When SrCa₅P₃At₃ (Cm, no. 8) is calculated with WC, the theoretical smallest direct gap is 1.852 eV.

We ran HSE06 on Sc6LiCd2Ga3 (Immm) and found that its density of states within about 0.4 eV of the Fermi level is 0.512 states/eV per atom and its energy of mixing from Sc2CdGa and Sc2LiGa in the Fm-3m structure is -10.89 meV/atom.

When LaBiO₂S (I4mm, no. 107) is calculated with PBEsol, the elastic constant C33 is 120.7 GPa, the elastic constant C44 is 0.36 GPa and the Poisson's ratio (Hill average) is 0.395.

We ran r2SCAN on MoCoAl₅ (P4/mmm, no. 123) and found that its density is 4.646 g/cm³, its mean distance to the nearest neighbour is 2.504 Å, its lattice constant a is 4.052 Å, its lattice constant c is 6.308 Å and its mean distance from the Mo site to its 12 nearest neighbours is 2.787 Å.

When Sc₂PdAg (P4/mmm, no. 123) is calculated with MACE-MPA-0 (machine-learned potential), the elastic constant C44 is 35.60 GPa, the Poisson's ratio (Hill average) is 0.337, the longitudinal speed of sound in a polycrystal is 4.237 km/s, the transverse speed of sound in a polycrystal is 2.103 km/s and the elastic Debye temperature is 262.0 K.

When Pt₅In (P2/m, no. 10) is calculated with PBEsol, the volume is 15.6 Å³/atom.

When Rb4Au4Se2TeS (Imm2) is calculated with vdW-DF3-opt1, the mean electron mass is 0.38 m_e.

We ran PET-OMat-S (machine-learned potential) on TaVPt6 (Cmmm) (+1.6% biaxial strain in the (001) plane) and found that its energy relative to the unstrained cell is 10.62 meV/atom and its mean in-plane stress, positive in tension is 6.748 GPa.

When NaLi₃ZrSe₄ (P4̄3m, no. 215) is calculated with WC, the elastic constant C44 is 3.36 GPa, the Poisson's ratio (Hill average) is 0.351, the longitudinal speed of sound in a polycrystal is 2.990 km/s, the transverse speed of sound in a polycrystal is 1.432 km/s and the elastic Debye temperature is 158.2 K.

We ran rVV10 on InGaSTe (P1, no. 1) and found that its highest zone-centre vibration of the computed cell is 275.4 cm⁻¹.

When CaY₂Al₉ (R3̄m, no. 166) is calculated with HSE06 (remark: doubtful: it includes the strain energy of another functional's geometry), the energy of formation is -0.37 eV/atom.

When Cu₂InAuSn₂ (P4̄m2, no. 115) is calculated with r2SCAN, the energy of formation is -0.01 eV/atom.

When LaRh₂Cu₄ (I4/mmm, no. 139) is calculated with HSE06, the volume is 15.4 Å³/atom.

We ran SevenNet-l3i5 (machine-learned potential) on Sn5SSe3Te (R3m) and found that its volume is 28.4 Å³/atom.

When Mg2Hg3Zn3Se8 (P3m1) is calculated with r2SCAN+D3(BJ), the theoretical smallest direct gap is 0.403 eV.

We ran PBEsol on Fe6SnGe (P4/mmm) and found that its density of states within about 0.2 eV of the Fermi level is 0.826 states/eV per atom, its spin polarisation near the Fermi level is -65.17 %, its shear modulus (Hill average) is 65.89 GPa, its Young's modulus (Hill average) is 177.4 GPa, its elastic constant C11 is 242.5 GPa and its elastic constant C12 is 160.7 GPa.